First-principles data

crystal	space group	theory	refractive index at 589 nm for light polarized at 34° to a	RI at 589 nm (49° from the c axis)	refractive index n along [010] at λ = 589 nm
ordered AuSe<sub>0.5</sub>S<sub>0.5</sub>	Cm	r2SCAN+rVV10 shifted to the HSE06 gap	3.23	5.05	6.25